Computed values

Calculations on CsLiB2Cl8 in R-3 with r2SCAN+rVV10 yield a basal-plane hole effective mass of 6.4 m_e and an effective hole mass along the crystallographic c axis of 8.1 m_e.

With r2SCAN+U+rVV10, we obtain for CsRb2Mn3Cl9 in R-3m a basal-plane hole effective mass of 4.9 m_e.

With r2SCAN, we obtain for BaMgMnS3 in Cmcm an effective hole mass along the crystallographic c axis of 1.5 m_e, a hole effective mass along the b axis of 3.5 m_e and a hole effective mass along the a axis of 12 m_e.

Calculations on KTl₂AsBr₆ in R3̄ with r2SCAN+rVV10 yield a basal-plane hole effective mass of 6.2 m_e and an effective hole mass along the crystallographic c axis of 2.3 m_e.

With r2SCAN+U, we obtain for InTiF5 in Immm a hole effective mass along the a axis of 0.66 m_e, an effective hole mass along the crystallographic c axis of 1.1 m_e and a hole effective mass along the b axis of 2.7 m_e.

With r2SCAN+rVV10, we obtain for Tl₃Tm₃US₈ in R3̄m a basal-plane hole effective mass of 4.2 m_e.

Calculations on NaMn₂AsO₆ in R3 with r2SCAN+U yield a basal-plane hole effective mass of 1.8 m_e and an effective hole mass along the crystallographic c axis of 1.2 m_e.

Calculations on SrMoON₂ in P1 with r2SCAN yield an effective hole mass along a direction tilted 23° from the normal to the b–c plane of 0.79 m_e, a hole effective mass at 30° from [011̄] of 1.1 m_e and a hole effective mass at 4° from [111] of 5.2 m_e.

Calculations on C₅H₄ClN₃O₂ in Pnma with r2SCAN+rVV10 yield an effective hole mass along the crystallographic c axis of 4.3 m_e and a hole effective mass along the b axis of 19 m_e.

Calculations on RbCaAs in P4/nmm with r2SCAN+rVV10 yield a basal-plane hole effective mass of 3.6 m_e and an effective hole mass along the crystallographic c axis of 2.5 m_e.

Calculations on NaFeO2 in P41212 with r2SCAN+U yield a basal-plane hole effective mass of 3.6 m_e and an effective hole mass along the crystallographic c axis of 4.1 m_e.

Calculations on InICl₂ in C2/m with r2SCAN+rVV10 yield a hole effective mass at 4° from [101] of 0.84 m_e, a hole effective mass along the b axis of 3.9 m_e and a hole effective mass at 4° from [101̄] of 8.6 m_e.

With r2SCAN, we obtain for Sc₂TiO₅ in Cmc2₁ an effective hole mass along the crystallographic c axis of 0.76 m_e, a hole effective mass along the b axis of 4.8 m_e and a hole effective mass along the a axis of 5.4 m_e.

Calculations on CsAg2(SeO3)2 in P-1 with r2SCAN yield a hole effective mass at 10° from [101̄] of 0.77 m_e, a hole effective mass at 19° from [101] of 4.6 m_e and an effective mass of holes at 13° to the b-axis of 27 m_e.

Calculations on HfGeO₄ in I4₁/a with r2SCAN yield a basal-plane hole effective mass of 2.3 m_e and an effective hole mass along the crystallographic c axis of 29 m_e.

Calculations on Na₃Dy₂BiTe₆ in C2/m with r2SCAN+rVV10 yield a hole mass 7° off the a-axis of 0.92 m_e, a hole effective mass along the b axis of 1.2 m_e and a hole eff. mass (7° from ab-plane normal) of 2.4 m_e.

Calculations on RbPb₂PuO₆ in R3 with r2SCAN yield a basal-plane hole effective mass of 4.0 m_e and an effective hole mass along the crystallographic c axis of 1.2 m_e.

With r2SCAN, we obtain for Sr₃PtGa₁₀O₂₀ in C2/m an effective hole mass along the crystallographic c axis of 1.1 m_e.

With r2SCAN, we obtain for Gd₂Si₂O₇ in P1̄ an effective hole mass along a direction tilted 10° from the normal to the b–c plane of 5.5 m_e and an effective mass of holes at 10° to the b-axis of 13 m_e.

Calculations on alpha-NaVO₃ in C2/c with r2SCAN yield a hole effective mass perpendicular to the bc plane of 3.2 m_e, a hole effective mass along the b axis of 6.2 m_e and an effective hole mass along the crystallographic c axis of 26 m_e.

Calculations on CsOH in Pnma with r2SCAN yield a hole effective mass along the a axis of 2.5 m_e, a hole effective mass along the b axis of 3.3 m_e and an effective hole mass along the crystallographic c axis of 26 m_e.

With r2SCAN+U, we obtain for Mn₂ScO₄ in Imma an effective hole mass along the crystallographic c axis of 2.2 m_e, a hole effective mass along the b axis of 4.8 m_e and a hole effective mass along the a axis of 5.8 m_e.

Calculations on Ba₄Eu₄Zn₃PtO₁₅ in P6₃mc with r2SCAN yield a basal-plane hole effective mass of 20 m_e and an effective hole mass along the crystallographic c axis of 18 m_e.

With r2SCAN+rVV10, we obtain for Cs₂KLuAs₂ in Ibam an effective hole mass along the crystallographic c axis of 0.48 m_e and a hole effective mass along the a axis of 1.8 m_e.